NbPd<sub>2</sub> [#71] by DFT (r2SCAN) -> E<sub>form</sub> -0.44 eV atom⁻¹
ordered Ga<sub>0.5</sub>Al<sub>0.5</sub>N [#123], -2% biaxial strain in the (100) plane by DFT (r2SCAN) -> energy difference ΔE with respect to the unstrained lattice 15.31 meV/atom, half-trace of the in-plane stress tensor (compression negative) -13.98 GPa
In<sub>2</sub>SbAlAs<sub>4</sub> [#160] by hybrid DFT (HSE06) -> calculated band-gap energy 0.00 eV
ordered Mg<sub>0.8</sub>Zn<sub>0.2</sub>Se [#160], at 6 GPa by DFT (PBEsol) -> volume per atom 23.0 A^3/atom
SrCuInS3 [Cmcm] by hybrid DFT (HSE06) -> volumetric mass density 4.807 g/cm³, avg. NN distance r<sub>NN</sub> 2.504 Å, a-axis length 3.886 Å, b-axis lattice constant 12.77 Å, unit-cell parameter c 10.09 Å, mean bond length between the In site and its 6 nearest neighbours 2.662 Å
AlB2-type scandium diboride, +3% uniaxial strain along [0001] by DFT (PBEsol) (remark: without LO-TO splitting) -> highest-frequency Γ mode without LO–TO splitting 783 cm-1
WAlO<sub>4</sub> [#12], +1% biaxial strain in the (010) plane, other dimensions held by hybrid DFT (HSE06) -> calculated band-gap energy 2.31 eV
TaW<sub>2</sub>MoN<sub>4</sub> [#25] by SCAN -> calculated band-gap energy 0.00 eV
Li<sub>2</sub>HgGeS<sub>2</sub>Se<sub>2</sub> [#5] by hybrid DFT (HSE06) -> calculated minimum direct energy gap 2.299 eV, hole effective mass (harmonic mean over directions) 0.504 mₑ
V<sub>4</sub>NiPd [#65], +3% biaxial strain in the (001) plane, other dimensions held by r2SCAN+rVV10 -> electronic density of states near the Fermi level (within about 0.2 eV) 1.086 states/eV per atom, energy difference ΔE with respect to the unstrained lattice 30.75 meV/atom, half-trace of the in-plane stress tensor (compression negative) 11.78 GPa
Cs<sub>2</sub>Ag<sub>2</sub>TiSe<sub>4</sub> [#21] by rMS-RPBEl -> E<sub>form</sub> -0.93 eV atom⁻¹
ordered CuAlSe<sub>0.5</sub>S<sub>1.5</sub> [#5], +1% uniaxial strain along [010] by BLYP -> calculated band-gap energy 1.63 eV
La<sub>2</sub>Co<sub>3</sub>AgSi<sub>4</sub> [#21] by PBEsol+DMFT -> largest long-lived d-shell local moment in the paramagnetic state 0.620 μ_B, maximum equal-time d-shell moment 1.504 μ_B, mass enhancement m*/m 1.806
CaPt2GaGe [I4mm] by hybrid DFT (HSE06) -> volume per atom 18.7 A^3/atom
CdCN2 [R-3m], +3% shear strain between [0001] and [11-20] by PET-OMat-S (machine-learned potential) (remark: without LO-TO splitting) -> highest-frequency Γ mode without LO–TO splitting 2027 cm-1
BaMgBO<sub>3</sub>F [#174] by AFQMC -> cohesive energy per atom 5.901 eV atom⁻¹
TaNbCo4Al6 [I4/mmm], -1% biaxial strain in the (100) plane by r2SCAN+SOC -> electronic density of states near the Fermi level (within about 0.4 eV) 0.479 states/eV per atom, energy difference ΔE with respect to the unstrained lattice 2.762 meV/atom, half-trace of the in-plane stress tensor (compression negative) -3.397 GPa
Zr<sub>2</sub>ZnIn [#47] by HISS (remark: without LO-TO splitting) -> highest-frequency Γ mode without LO–TO splitting 216 cm-1
CaBrF [F-43m] by DFT (r2SCAN) -> volume per atom 22.3 A^3/atom
InGa<sub>2</sub>NAs<sub>2</sub> [#44], +2.25% shear strain between [100] and [001] by PET-OMAD-S (machine-learned potential) (remark: without LO-TO splitting) -> highest-frequency Γ mode without LO–TO splitting 436 cm-1
RbRaF<sub>6</sub> [#200], +1% uniaxial strain along [001] by DFT (r2SCAN) (remark: without LO-TO splitting) -> highest-frequency Γ mode without LO–TO splitting 317 cm-1
GeAs2S2Te2 [R3m] by revTPSS (remark: doubtful: it includes the strain energy of another functional's geometry) -> E<sub>form</sub> -0.03 eV atom⁻¹
SrPtSn [#129] by HISS -> electronic density of states near the Fermi level (within about 0.2 eV) 0.513 states/eV per atom
ordered Ta<sub>0.5</sub>Nb<sub>0.5</sub>Pt [#12], +2.4% biaxial strain in the (001) plane, other dimensions held by DFT (PBEsol) -> electronic density of states near the Fermi level (within about 0.2 eV) 0.860 states/eV per atom, energy difference ΔE with respect to the unstrained lattice 33.15 meV/atom, half-trace of the in-plane stress tensor (compression negative) 12.95 GPa